| crystal | space group | system | method | remark | result |
|---|---|---|---|---|---|
| Mg3Ta2O8 | C2/c | electrons | HSE06+SOC | The electrons are so heavy that they may hop rather than move in bands, which the calculation assumes | highest power factor over relaxation time (300 K) 8.4 ×10¹⁰ W/(m K² s); highest power factor over relaxation time (600 K) 9.6 ×10¹⁰ W/(m K² s); highest power factor over relaxation time (900 K) 9.4 ×10¹⁰ W/(m K² s) |
| tetragonal SnIn2MgAs4 | I-42m | conduction-band electrons | r2SCAN+SOC | The undoped crystal's own electrons and holes change the coefficient by 10 μV/K or more up to 10¹⁸ per cm³ at 900 K, and the second set's often at heavier doping and lower temperature too. Those values hang on the gap, and on giving electrons and holes the same relaxation time. r2SCAN usually makes a gap too narrow. HSE06 gives these bands a gap of 0.85 eV | highest power factor over relaxation time (300 K) 0.86 ×10¹⁰ W/(m K² s); highest power factor over relaxation time (600 K) 2.4 ×10¹⁰ W/(m K² s); highest power factor over relaxation time (900 K) 5.5 ×10¹⁰ W/(m K² s) |
| monoclinic Bi2SrBaO6 | P21 | conduction-band electrons | HSE06+SOC | - | highest power factor over relaxation time (with a coefficient of at least 100 microvolt per K, 300 K) 2.7 ×10¹⁰ W/(m K² s); highest power factor over relaxation time (with a coefficient of at least 100 microvolt per K, 600 K) 19 ×10¹⁰ W/(m K² s) |
| rhombohedral IrInSe3 | R-3 | conduction-band electrons | HSE06+SOC | - | highest power factor over relaxation time (with a coefficient of at least 100 microvolt per K, 300 K) 1.4 ×10¹⁰ W/(m K² s); highest power factor over relaxation time (with a coefficient of at least 100 microvolt per K, 600 K) 18 ×10¹⁰ W/(m K² s) |